DFT results

When Zn substituting for Ga neighboring interstitial Li in zinc blende GaAs (charge 0, atom: Li with 4 As at 2.46 to 2.53 Å, 1 Zn at 2.79 Å and 5 Ga at 2.88 to 2.95 Å, part of the defect) is calculated with r²SCAN, the Bader charge of Li (ground state) is 0.84 e.
When Li on Si's site in RuSi [Pm-3m] is calculated with r²SCAN, the Bader charge of Li is 0.84 e, the magnetic moment of Li is 0 μB, the relaxation volume is -3.0 Å³, the shortest Li-Ru distance is 2.59 Å and the shortest Li-Si distance is 2.84 Å.
We ran r²SCAN on Li diffusion by exchange with a vacancy in Ni2Si [Pnma] (substitutional on the Ni site, paired with a Ni vacancy, b < a < c setting) and found that its Bader charge of Li (at the transition state) is 0.82 e, its magnetic moment of Li (at the transition state) is 0 μB, its relaxation volume (at the transition state) is 0.3 Å³, its shortest Li-Si distance (at the transition state) is 2.36 Å and its shortest Li-Ni distance (at the transition state) is 2.48 Å.
We ran r²SCAN on Li_i diffusion in NbN [P-6m2] and found that its Bader charge of Li (in the lowest state) is 0.76 e, its magnetic moment of Li (in the lowest state) is 0 μB, its relaxation volume (in the lowest state) is 6.3 Å³ and its shortest Li-N distance (in the lowest state) is 1.75 Å.